orthorhombic mercury lead tin sulfide (HgPb2SnS4) (#65) was studied in r2SCAN meta-GGA, where its lattice constant a equals 8.185 Å, its lattice constant b equals 11.72 Å, its lattice constant c equals 4.130 Å, its density equals 7.225 g/cm³ and its mean distance to the nearest neighbour equals 2.893 Å.